compound & system & theory & remark & result \\
\hline
freestanding (001)-oriented monoclinic Hf0.5Zr0.5O2 (P21/c) thin film with a thickness of 6 cation layers & Hf and Zr in alternate planes, 2×1 cell, bare, doped with 1 La for Hf and 1 F for O per 53 Å² cell, dopants in the outermost cation layer at the face with the lower vacuum level before doping & LDA on r2SCAN+rVV10 geometries & not checked against measurements & solution energy of La taking up hexagonal La2O3 and HF and giving off monoclinic HfO2 and H2O -2.891 eV per La; Δ(ΔE_vac) on doping (higher minus lower vacuum-level face of the undoped film) 0.89 eV \\
N adsorbed on clean RuAl(110), coverage 8.0 nm⁻² & 1.00 nm^2 surface supercell & r2SCAN+rVV10 & a rebuilt layer, which a real surface needn't reach; r2SCAN+rVV10's magnetism here may be an artefact & initial mean Bader charge of surface Ru later bonded to 1 added N -1.88 e; Q_Bader (mean, after modification) of surface Ru bonded to 1 added N -0.80 e; average initial length of the Ru–Al back bonds left unbroken by the modification, for surface Ru atoms that bond to 1 added N 2.575 Å; average length of the unbroken Ru–Al back bonds after surface modification, for surface Ru atoms with 1 added N attached 2.652 Å \\